Calculated properties

Crystal & Symmetry & Case & Method & Density of states within about 0.2 eV of the Fermi level [states/eV per atom] & Energy relative to the unstrained cell [meV/atom] & Mean in-plane stress, positive in tension [GPa] \\
\hline
PbGeTe4 & I422 & +0.5% biaxial strain in the (001) plane & OFR2 & 0.161 & 0.331 & 0.446 \\